DFT results

crystal & space group & case & theory & result \\
\hline
PtNiGe$_{2}$ & No. 11 & (010) facet, 9.0 Å thick & TASK & density of states within about 0.2 eV of the Fermi energy 0.438 states/eV per atom \\
BaCrS$_{2}$ & No. 129 & (100) facet, 9.1 Å thick & PBEsol & density of states within about 0.2 eV of the Fermi energy 0.371 states/eV per atom; spin polarization near E$_{F}$ 95.75 %; maximum site-projected spin moment 3.403 μ_B \\